Calculations on an O atom (neighbours In at 2.11 Å (which has 5 O), In at 2.14 Å (6 O), In at 2.18 Å (5 O); 2.56 Å from the defect) at an O vacancy (charge +2; the missing O was bonded to 1 In, 2 Ga and 1 Zn; nearest metals In at 2.2 Å, Ga at 2.2 Å, Ga at 2.4 Å, Zn at 3.1 Å and Ga at 3.2 Å) in amorphous In-Ga-Zn oxide (In:Ga:Zn = 4:2:3) (1 eV broadening, energy scale calibrated to ZnO's measured peak) with r²SCAN with half a core hole (remark: such values missed their lab check; a learned potential made the glass; the structure isn't a minimum in HSE06) yield an oxygen K-edge XAS onset (0.25 Mb cross-section threshold) of 531.21 eV, a center of gravity of the O K-edge absorption from 528 to 548 eV of 537.99 eV, an energy position of peak 1 of 2 in the O K-edge X-ray absorption near-edge structure of 533.1 eV and an E_peak (O K-edge XAS, 2nd of 2 peaks) of 538.0 eV.